{"compound": "initially bare amorphous HfO2, after adsorbing 5.0 HCl per nm²", "system": "1.20 nm² cell", "method": "rev-vdW-DF2//r²SCAN+rVV10", "remark": "a rebuilt layer, which a real surface needn't reach; one patch of a glass that a learned potential made", "ΔE_vac vs. the unmodified surface (referenced to the potential deep in the slab) [eV]": 0.28}
{"compound": "rutile TiO₂ with 0.9 substitutions per nm² (2 Cl for one O) on its originally clean (110) facet", "system": "1.15 nm² cell", "method": "r²SCAN+rVV10", "remark": "a rebuilt layer, which a real surface needn't reach; sensitive to the slab's thickness", "ΔE_vac vs. the unmodified surface (referenced to the potential deep in the slab) [eV]": 0.41}
{"compound": "wurtzite ZnO(0001) hydroxylated with 5.6 bridging OH per nm², after adsorption of 5.5 HF per nm²", "system": "1.08 nm² cell", "method": "rev-vdW-DF2//r²SCAN+rVV10", "remark": "a rebuilt layer, which a real surface needn't reach; the polar slab has an unscreened field", "ΔE_vac vs. the unmodified surface (referenced to the potential deep in the slab) [eV]": 2.96}
{"compound": "Si(100) 2×1 with both atoms of every dimer bearing one H, after 3.4 HF per nm² have adsorbed", "system": "1.18 nm² cell", "method": "r²SCAN+rVV10", "remark": "a rebuilt layer, which a real surface needn't reach; this method missed its lab check on level shifts", "ΔE_vac vs. the unmodified surface (referenced to the potential deep in the slab) [eV]": 0.62}
{"compound": "originally pristine α-quartz SiO₂(0001) siloxane surface that has adsorbed 2.8 HF per square nanometer", "system": "1.44 nm² cell", "method": "rev-vdW-DF2//r²SCAN+rVV10", "remark": "a rebuilt layer, which a real surface needn't reach", "ΔE_vac vs. the unmodified surface (referenced to the potential deep in the slab) [eV]": 0.11}
{"compound": "MoS₂ monolayer with an F adatom density of 1.4 nm⁻²", "system": "1.40 nm² cell", "method": "rev-vdW-DF2//r²SCAN+rVV10", "ΔE_vac vs. the unmodified surface (referenced to the potential deep in the slab) [eV]": 0.22}
{"compound": "structurally rearranged OH-functionalized amorphous InGaZnO₄ that has adsorbed 6.9 HCl molecules per square nanometer", "system": "1.16 nm² cell", "method": "rev-vdW-DF2//r²SCAN+rVV10", "remark": "a rebuilt layer, which a real surface needn't reach; one patch of a glass that a learned potential made", "ΔE_vac vs. the unmodified surface (referenced to the potential deep in the slab) [eV]": 1.90}
{"compound": "α-Al₂O₃(0001) (initially bare) after replacement of 2.9 O/nm² with 2 Br per O", "system": "1.37 nm² cell", "method": "RPBE//r²SCAN+rVV10", "remark": "a rebuilt layer, which a real surface needn't reach", "ΔE_vac vs. the unmodified surface (referenced to the potential deep in the slab) [eV]": 2.99}
{"compound": "Si₀.₅Ge₀.₅(100)(2×1) with one H on each dimer atom and 4.9 HCl per nm² adsorbed onto it", "system": "1.23 nm² cell", "method": "HSE06//r²SCAN+rVV10", "remark": "a rebuilt layer, which a real surface needn't reach; one random arrangement of the alloy; r2SCAN+rVV10 missed its lab check on level shifts", "ΔE_vac vs. the unmodified surface (referenced to the potential deep in the slab) [eV]": 0.63}
{"compound": "hydroxyl-terminated MgO(111) slab with 13.1 bridging OH per nm², modified by substituting Cl for 6.6 OH per nm²", "system": "0.92 nm² cell", "method": "RPBE//r²SCAN+rVV10", "ΔE_vac vs. the unmodified surface (referenced to the potential deep in the slab) [eV]": 3.53}
{"compound": "Si₃N₄(101̄0) (β phase, clean starting surface, 3.0 replacements nm⁻², each 2 N by 3 O)", "system": "1.32 nm² cell", "method": "HSE06//r²SCAN+rVV10", "remark": "a rebuilt layer, which a real surface needn't reach; this coverage is unstable against its neighbours, or a lower structure was missed", "ΔE_vac vs. the unmodified surface (referenced to the potential deep in the slab) [eV]": -0.26}
{"compound": "HF adsorbed at 1.1 nm⁻² on fluorinated bixbyite In₂O₃(111) bearing 3.4 bridge-bonded F per nm²", "system": "1.78 nm² cell", "method": "RPBE//r²SCAN+rVV10", "remark": "a rebuilt layer, which a real surface needn't reach", "ΔE_vac vs. the unmodified surface (referenced to the potential deep in the slab) [eV]": -0.03}
{"compound": "4H-SiC(0001), with one H on each top Si atom, after replacing 1.0 H per nm² by F", "system": "0.98 nm² cell", "method": "RPBE//r²SCAN+rVV10", "remark": "on the hexagonally stacked one of this polytype's two terraces; r2SCAN+rVV10 missed its lab check on level shifts", "ΔE_vac vs. the unmodified surface (referenced to the potential deep in the slab) [eV]": 0.18}
{"compound": "rearranged form of bare β-Ga2O3(010), after replacing 5.1 O per nm² by S", "system": "1.37 nm² cell", "method": "r²SCAN+rVV10", "ΔE_vac vs. the unmodified surface (referenced to the potential deep in the slab) [eV]": 0.14}
{"compound": "GaAs(110) (initially clean) + 6.7 HF(ads) per nm²", "system": "1.35 nm² cell", "method": "HSE06//r²SCAN+rVV10", "remark": "r2SCAN+rVV10 missed its lab check on level shifts", "ΔE_vac vs. the unmodified surface (referenced to the potential deep in the slab) [eV]": 1.60}
{"compound": "InP(110) (initially clean) + 8.2 HF(ads) per nm²", "system": "1.47 nm² cell", "method": "r²SCAN+rVV10", "remark": "a rebuilt layer, which a real surface needn't reach; this method missed its lab check on level shifts", "ΔE_vac vs. the unmodified surface (referenced to the potential deep in the slab) [eV]": 0.28}
{"compound": "AlN(101̄0), initially unterminated, after 4.3 N/nm² were exchanged for 3 F each", "system": "0.93 nm² cell", "method": "HSE06//r²SCAN+rVV10", "remark": "a rebuilt layer, which a real surface needn't reach", "ΔE_vac vs. the unmodified surface (referenced to the potential deep in the slab) [eV]": 2.35}
{"compound": "germanium (100) surface, initially bare with p(2×2) buckled dimers, with 3.1 × 10¹⁴ O atoms/cm² adsorbed", "system": "1.28 nm² cell", "method": "HSE06//r²SCAN+rVV10", "remark": "a rebuilt layer, which a real surface needn't reach; r2SCAN+rVV10 missed its lab check on level shifts", "ΔE_vac vs. the unmodified surface (referenced to the potential deep in the slab) [eV]": 0.11}
{"compound": "hydroxylated m-ZrO₂ (1̄11) surface, bridging OH density 4.5 nm⁻², following replacement of 0.8 OH nm⁻² by Cl", "system": "1.33 nm² cell", "method": "RPBE//r²SCAN+rVV10", "ΔE_vac vs. the unmodified surface (referenced to the potential deep in the slab) [eV]": 0.31}
{"compound": "HF/Y₂O₃(111) (bixbyite phase, coverage 6.2 nm⁻², clean starting surface)", "system": "1.94 nm² cell", "method": "rev-vdW-DF2//r²SCAN+rVV10", "remark": "a rebuilt layer, which a real surface needn't reach", "ΔE_vac vs. the unmodified surface (referenced to the potential deep in the slab) [eV]": -1.17}